According to PBEsol at r2SCAN's lattice, hydrogen in an interstitial position (H<sub>i</sub>) in cubic diamond (C) (charge 0, D3d symmetry) has a mean H–C distance (defect H to 2 C neighbours) of 1.137 Å.